First-principles data

Within transition-state theory on r2SCAN+rVV10, the reaction O-H* + GeCl4 + H2O → O-GeCl3* + HCl + H2O (first ligand exchange) on hydroxylated α-cristobalite SiO<sub>2</sub>(101) (single silanols, 4.9 OH/nm²) (slab area 1.63 nm² per cell) (remark: this method missed its lab check on barriers; a higher saddle may lie on the way; a lower path may exist; the products lie above the transition state) is found to have a decadic logarithm of the unimolecular rate constant (s⁻¹) for reaction of the adsorbed complex at 100 °C of 4.3, a decadic logarithm of the unimolecular rate constant (s⁻¹) for reaction of the adsorbed complex at 200 °C of 5.7, a decadic logarithm of the unimolecular rate constant (s⁻¹) for reaction of the adsorbed complex at 300 °C of 6.7 and a decadic logarithm of the unimolecular rate constant (s⁻¹) for reaction of the adsorbed complex at 400 °C of 7.4.